Computed values

| Crystal | Symmetry | System | observed | Functional | Remark | Result |
|---|---|---|---|---|---|---|
| Ni3Co2Ru3 | P-4m2 | - | - | PET-OMat-S (machine-learned potential) | without LO-TO splitting | highest phonon wavenumber at q = 0 (without LO–TO splitting) 242 cm-1 |
| β-HgS | - | - | density = 7.7 g/cm³ (metacinnabar (α', cubic)), a = 5.85 Å (cF8) | DFT-r2SCAN | - | crystallographic density D_x 7.379 g/cm³; mean nearest-neighbor separation 2.571 angstrom; unit cell dimension a 5.938 angstrom; ⟨d⟩ from the S site to its 4 NNs 2.571 angstrom |
| Zr4CAs4 | I4/mmm | +1.5% biaxial strain in the (001) plane | - | DFT-PBEsol | - | volume 26 Å3/atom |
| cristobalite-type AlPO4 | I-4 | using the AlAsO4 cell parameters | - | DFT-PBEsol | doubtful | mean nearest-neighbor separation 1.568 angstrom |